DFT results

Compound  Space group  Case  Functional  Remark  ¹⁷O HFC principal value A$_{ii}$ (lowest in magnitude) [MHz]  Intermediate-magnitude principal value of the ¹⁷O hyperfine tensor [MHz]  ¹⁷O HFC principal value A$_{ii}$ (greatest in magnitude) [MHz]  Core-polarization contribution to the ¹⁷O isotropic hyperfine coupling constant [MHz]
MgO  Fm$\bar{3}$m  Ga$_{Mg}$–Li$_{Mg}$, charge -1, spin 1/2, about C2v symmetry, nucleus: O with 1 Ga at 2.03 Å, 4 Mg at 2.07 to 2.10 Å and 1 Li at 2.21 Å, 2.03 Å from the atom with the most spin, mean of 2 alike  HSE06  this charge is never the stable one  -95.7  -95.7  -126  6.25
theta-Al2O3  C2/m  N on O's site next to a vacancy of O, charge 0, spin 1/2, on the O site with 3 Al at a mean 1.83 Å and the O site with 4 Al at a mean 1.93 Å, about Cs symmetry, nucleus: O with 4 Al at 1.78 to 1.99 Å, 1.78 Å from the atom with the most spin  HSE06  this charge is never the stable one  -16.8  -17.0  -27.9  2.41
rutile GeO$_{2}$  P4$_{2}$/mnm  As$_{Ge}$–V$_{O}$, charge 0, spin 1/2, about Cs symmetry, nucleus: O with 2 Ge at 1.83 to 1.92 Å and 1 As at 1.97 Å, 1.92 Å from the atom with the most spin  HSE06  this charge is never the stable one  -10.8  -11.4  -56.1  12.0
ordered Hf$_{0.5}$Zr$_{0.5}$O$_{2}$  Pc  Cr$_{Hf}$, polar orthorhombic phase, Hf and Zr in alternate (001) planes, charge -2, spin 2, about C1 symmetry, nucleus: O with 2 Zr at 2.06 to 2.18 Å and 1 Hf at 2.11 Å, 2.5 Å from the atom with the most spin  HSE06  -  -6.14  -6.36  -9.49  0.55